Calculations on a Cu interstitial adjacent to Sn replacing Hf in monoclinic HfO2 (charge 0, spin 1/2, about C1 symmetry, nucleus: Sn with 5 O at 2.03 to 2.21 Å and 1 Cu at 2.45 Å, part of the defect and with the most spin) with PBEsol on HSE06 geometries (remark: this charge is never the stable one; the isotropic part lacks core polarization) yield an a_iso(¹¹⁹Sn) of -17956 MHz and an anisotropic ¹¹⁹Sn hyperfine coupling constant b (A∥ = a + 2b) of -93.1 MHz.
Calculations on Ni on Sn's site in rutile SnO2 (P42/mnm) (charge -2, spin 1, about D2h symmetry, nucleus: Sn with 6 O at 2.01 to 2.09 Å, 3.68 Å from the atom with the most spin, mean of 4 alike) with r2SCAN on HSE06 geometries (remark: the isotropic part lacks core polarization) yield an a_iso(¹¹⁹Sn) of -75.8 MHz and an anisotropic ¹¹⁹Sn hyperfine coupling constant b (A∥ = a + 2b) of -1.60 MHz.
Calculations on a substitutional Sn dopant adjacent to a substitutional Be dopant in cubic C (#227) (charge -1, spin 1/2, about C3v symmetry, nucleus: Sn with 6 C at 1.93 to 2.46 Å and 1 Be at 1.96 Å, part of the defect, 1.96 Å from the atom with the most spin) with PBEsol on HSE06 geometries (remark: the isotropic part lacks core polarization) yield an a_iso(¹¹⁹Sn) of -5522 MHz and an anisotropic ¹¹⁹Sn hyperfine coupling constant b (A∥ = a + 2b) of -312 MHz.
With r2SCAN on HSE06 geometries, we obtain for Sn replacing Si adjacent to Ge replacing Si in alpha-quartz SiO2 (#154) (charge -1, spin 1/2, about C1 symmetry, nucleus: Sn with 4 O at 1.97 to 2.08 Å, part of the defect and with the most spin) (remark: a lower, rearranged state exists; the isotropic part lacks core polarization) an a_iso(¹¹⁹Sn) of -13823 MHz and an anisotropic ¹¹⁹Sn hyperfine coupling constant b (A∥ = a + 2b) of -165 MHz.